## SnCdS2 (No. 123), uniaxial ε_[100] = +3%, ε_⊥ = 0
PET-OMAD-S (machine-learned potential) results
lowest q = 0 optical phonon frequency ν_opt (minus sign if imaginary): 44.35 cm⁻¹

## MgIn2HfO6 (No. 164), uniaxial ε_[11-20] = +2.25%, ε_⊥ = 0
r2SCAN results
lowest q = 0 optical phonon frequency ν_opt (minus sign if imaginary): 69.27 cm⁻¹
mean high-frequency relative permittivity: 4.363
polarization-averaged long-wavelength refractive index: 2.089

## Ta3WC4 (Pm-3m)
PBEsol results
lowest q = 0 optical phonon frequency ν_opt (minus sign if imaginary): 122.7 cm⁻¹

## Fe3Rh3AsP2 (Pm)
MACE-MPA-0 (machine-learned potential) results
lowest q = 0 optical phonon frequency ν_opt (minus sign if imaginary): 75.36 cm⁻¹

## cubic ZrN, +0.8% (001) biaxial strain
PBEsol results
lowest q = 0 optical phonon frequency ν_opt (minus sign if imaginary): 477.9 cm⁻¹

## Li2TaSbO6 (No. 146), external pressure of 6 GPa
PBE results
lowest q = 0 optical phonon frequency ν_opt (minus sign if imaginary): 175.9 cm⁻¹
mean high-frequency relative permittivity: 4.591
polarization-averaged long-wavelength refractive index: 2.143
double refraction (n_e − n_o): 0.051

## HgCl2, two-dimensional crystal
r2SCAN results
lowest q = 0 optical phonon frequency ν_opt (minus sign if imaginary): -27.07 cm⁻¹

## HfZrTa2O8 (No. 6)
MACE-MPA-0 (machine-learned potential) results
lowest q = 0 optical phonon frequency ν_opt (minus sign if imaginary): 67.55 cm⁻¹

## L10 PtPd (No. 123), +0.75% (001) biaxial strain
PBE results
lowest q = 0 optical phonon frequency ν_opt (minus sign if imaginary): 142.1 cm⁻¹

## CaRu2ZrO6 (No. 155)
MACE-MPA-0 (machine-learned potential) results
lowest q = 0 optical phonon frequency ν_opt (minus sign if imaginary): -208.9 cm⁻¹

## TaP (P-6m2)
r2SCAN results
lowest q = 0 optical phonon frequency ν_opt (minus sign if imaginary): 321.2 cm⁻¹

## Ga2Al2N3Sb (No. 6)
PBEsol results
lowest q = 0 optical phonon frequency ν_opt (minus sign if imaginary): 74.89 cm⁻¹

## HfTaC2 (No. 123)
r2SCAN results
lowest q = 0 optical phonon frequency ν_opt (minus sign if imaginary): 159.3 cm⁻¹

## ordered Ga0.5In0.5Sb (No. 12)
PBE results
lowest q = 0 optical phonon frequency ν_opt (minus sign if imaginary): 19.18 cm⁻¹

## RbO3Cl (R3m), +0.8% uniaxial strain along [1-100]
PBE results
lowest q = 0 optical phonon frequency ν_opt (minus sign if imaginary): 69.84 cm⁻¹
mean high-frequency relative permittivity: 2.301
polarization-averaged long-wavelength refractive index: 1.517
measured: unstrained RbO3Cl (R3m): refractive index = 1.484 (at 589 nm, along c)

## NbSSe, two-dimensional crystal, fixed MoSSe cell
PBE results
lowest q = 0 optical phonon frequency ν_opt (minus sign if imaginary): 158.6 cm⁻¹